First-principles data

We ran r²SCAN+rVV10 on BiCsRb2 [P63mc] and found that its net magnetic moment is 0.00 μB/atom. When Cu2Hg3S4 [P-1] is calculated with r²SCAN+rVV10, the net magnetic moment is 0.00 μB/atom. We ran DFT-r2SCAN on AgCoCrS3 [P3m1] and found that its net magnetic moment is 0.00 μB/atom. When Sc3Co2Si3 [Cmcm] is calculated with DFT-r2SCAN (remark: the magnetic order is undecided), the net magnetic moment is 0.00 μB/atom.